First-principles data

With SOGGA11, we obtain for Rh substituting for Ge in GeS2 in P42/nmc (1 in 8) (remark: doubtful: the moment doesn't fit the electron count, so bands are partly filled on this k-mesh) a total magnetic moment per cell of 0.763 Bohr magnetons and a largest atomic spin magnetic moment of 0.260 Bohr magnetons.
With r²SCAN, we obtain for Y2NiGe2 in C2/m a DOS near E_F (about ±0.4 eV) of 0.605 states/eV per atom.
Calculations on Nb4Te3SeS4 in Pm with rVV10 yield an E_f of -0.80 eV/atom.
With HSE, we obtain for Ni substituting for Fe (Ni_Fe) in H2FePO5 in C2/c (substitution level 1/4) (remark: not the ground state) a substitution energy E_sub of 2.03 eV.
Calculations on Ge substituting for Ti (Ge_Ti) in antiferrodistortive SrTiO3 (substitution level 1/8) with SevenNet-l3i5 (machine-learned potential) yield a substitution energy E_sub of 4.46 eV.
Calculations on a 2D sheet of InPbClI2 with HSE yield an EA of 3.12 eV.
Calculations on vanadium substituting for W in W4Mo5 in I4/mmm (25% V-doped) with r²SCAN-L yield a DOS near E_F (about ±0.4 eV) of 0.526 states/eV per atom.
Calculations on In3Ga5Sb8 in P-4m2 with HSE yield a theoretical widest gap in the density of states around E_F of 0.399 eV and a theoretical electronic gap between occupied and empty levels of 0.399 eV.
Calculations on the (110) surface of NbWMo2 in F-43m (4.5-Å-thick slab) with HSE (remark: doubtful: it includes the strain energy of another functional's geometry) yield an E_surf of 3.11 J/m^2.
Calculations on the (110) surface of ZrPbO4 in I4_1/a (5.5-Å-thick slab) with r²SCAN+rVV10 yield an EA of 5.32 eV.
Calculations on the (101) surface of Y5NiAu4 in P4/mmm (10.3-Å-thick slab) with PET-OMat-S (machine-learned potential) yield an E_surf of 1.01 J/m^2.
With PBEsol+SOC, we obtain for Ni substituting for Cr (Ni_Cr) in CrAuF6 in R-3 (substitution level 1/4) (remark: doubtful: the moment doesn't fit the electron count, so bands are partly filled on this k-mesh) a total magnetic moment per cell of 7.72 Bohr magnetons, a largest atomic spin magnetic moment of 1.950 Bohr magnetons and a maximum absolute site-resolved orbital moment m_orb of 0.226 Bohr magnetons.
With GGA-PBEsol, we obtain for LaRuIrAsP in C222_1 a V/N of 18.1 Å^3/atom.
Calculations on Nb6InGa in Pm-3 with r²SCAN yield an E_f of -0.13 eV/atom.
Calculations on TiNbSi4 in C2/m with PET-OMAD-S (machine-learned potential) yield a V/N of 14.3 Å^3/atom.
Calculations on La2RuNi3Si4 in P-4m2 with HSE yield a DOS near E_F (about ±0.4 eV) of 0.337 states/eV per atom.
With HSE, we obtain for a neutral Sc-on-Hf antisite (site 2 of 3) in Sc3Hf5N8 in R-3m (32-atom cell, from the pure elements) (remark: doubtful: it includes the strain energy of another functional's geometry) a defect formation energy of -0.84 eV.
Calculations on Ti3AlC in Pm-3m with DFT-LDA yield a DOS near E_F (about ±0.4 eV) of 0.689 states/eV per atom.
Calculations on Cd substituting for Zn (Cd_Zn) (site 2 of 3) in Ba2Au3Zn4Sn in C222 (substitution level 1/12) with r²SCAN+rVV10 yield a substitution energy E_sub of 0.06 eV.
Calculations on Hf substituting for Ca (Hf_Ca) in Ba7Ca in Fm-3m (substitution level 1/4) with MS-PBEl (remark: doubtful: a missing or small moment may come from starting with too little spin, or none) yield a DOS near E_F (about ±0.4 eV) of 1.726 states/eV per atom.
Calculations on UPtGa in P-62m with PBEsol+SOC yield a DOS near E_F (about ±0.4 eV) of 1.701 states/eV per atom, a largest atomic spin magnetic moment of 1.603 Bohr magnetons and a maximum absolute site-resolved orbital moment m_orb of 1.825 Bohr magnetons.
Calculations on Mg6AuZn in I4/mmm with GGA-PBEsol (remark: without LO-TO splitting) yield a highest-frequency Γ mode without LO–TO splitting of 246 cm^-1.
Calculations on the (110) surface of Au in C2/m (9.9-Å-thick slab) with DFT-LDA (remark: doubtful) yield a vacuum work function of 5.68 eV. In the lab, Au (fcc, Fm-3m) shows a work function of 5.2 eV (single crystal, (110) face).
With r²SCAN+SOC, we obtain for the (110) surface of PdZn8 in I4/mmm (11.5-Å-thick slab) a DOS near E_F (about ±0.2 eV) of 0.277 states/eV per atom.
With HSE, we obtain for the (110) surface of TaMn in Pm-3m (6.4-Å-thick slab) (remark: doubtful) a vacuum work function of 4.63 eV.
Calculations on the (311) surface of Cu3Au-type VIr3 (5.7-Å-thick slab) with HSE12s yield a DOS near E_F (about ±0.2 eV) of 0.755 states/eV per atom.
With HSE, we obtain for a (001)-oriented slab of TaMoB (slab thickness of about 8 Å, indexed in the ordered cell, Mo atoms nearest the surface replaced with W) a vacuum work function of 3.81 eV.
With rVV10, we obtain for Cu2HfSe3 in P2_1/m an electron band mass of 0.44 m_0.
With HSE, we obtain for the (11-20) surface of Ni3C in P6_322 (6.8-Å-thick slab) a vacuum work function of 4.58 eV.
With r²SCAN+rVV10+SOC, we obtain for Hf5Ge3 in P6_3/mcm a DOS near E_F (about ±0.4 eV) of 0.476 states/eV per atom.
Calculations on Co substituting for Ni (Co_Ni) (site 1 of 2) in G-phase Ti6Ni7Al16 (substitution level 1/7) with LDA (VWN) yield a DOS near E_F (about ±0.4 eV) of 0.434 states/eV per atom.
Calculations on Nb5W3 in P4/mmm with r²SCAN+SOC yield a DOS near E_F (about ±0.4 eV) of 0.888 states/eV per atom.